Task: estimate the DFT (LDA) result for hexagonal PuCl3 (plutonium(III) chloride) (space group #194).
Answer: max. atomic spin moment m_s 4.735 Bohr magnetons